Computed values

tetragonal In$_2$Al$_3$Sb$_5$ in I-4m2, (100) face, d$_{slab}$ = 8.9 Å / LDA / electron affinity 4.22 eV
tetragonal In$_2$GaPSb$_2$ in I-4m2, (100) face, d$_{slab}$ = 10.9 Å / mBEEF / electron affinity 4.21 eV
rhombohedral SrTiSb$_2$ in R-3m, (11-20) face, d$_{slab}$ = 8.2 Å / HSE06 (remark: doubtful: this k-mesh is coarse for a metal) / electron affinity 3.37 eV
MnPt$_3$O$_8$, Va$_{\mathrm{Pt}}$[0] defect in a sheet, 36 atoms per supercell / HSE06 (remark: not the ground state; doubtful: the run may have ended in a false, metastable or unconverged electronic or spin state) / electron affinity 7.50 eV